According to perturbation theory for the Raman spectrum (r²SCAN, on vdW-DF3-opt2's modes), t-ZrO2 has a dS/dΩ of the strongest Raman line within 700–1400 cm⁻¹ of 0.0 10⁻⁹ per cm and steradian and a Raman efficiency summed over all non-longitudinal modes between 700 and 1400 cm⁻¹ of 0.0 10⁻⁹ per cm and steradian.